- Zr2TiSiO8 (space group I-4m2), -2% biaxial strain in the (001) plane: B3LYP calculated smallest direct gap 5.443 eV
- CO2 (space group I-4m2): HSEsol calculated smallest direct gap 10.23 eV
- KLaHf2O6 (space group #123): PBE+rVV10L calculated smallest direct gap 3.671 eV
- PbCd5Se6 (space group #156), -1.2% biaxial strain in the (0001) plane: HSE06@PBE calculated smallest direct gap 1.466 eV
- InGaSSe (space group #6), +1.5% uniaxial strain along [100]: PBE+D3(BJ) calculated smallest direct gap 0.598 eV
- NaLiClBr (space group #160), -0.75% uniaxial strain along [0001]: GW (G0W0@PBE) calculated smallest direct gap 7.044 eV
- Ruddlesden–Popper LiLaTiO4, -2.25% biaxial strain in the (001) plane: HSE calculated smallest direct gap 4.115 eV
- ordered Sc0.75In0.25N (space group #166): GGA-PBE calculated smallest direct gap 1.653 eV
- Ca2Ge (space group Pnma): HSE06@PBE calculated smallest direct gap 0.815 eV
- Y2InN3 (space group #164), at 5 GPa: HSE06+D3(BJ)-ATM calculated smallest direct gap 3.034 eV
- ordered Ga0.5Al0.5N (space group #156): PBEsol0 calculated smallest direct gap 4.796 eV
- Ba2TiPbO6 (space group P4/mmm): LAK calculated smallest direct gap 0.830 eV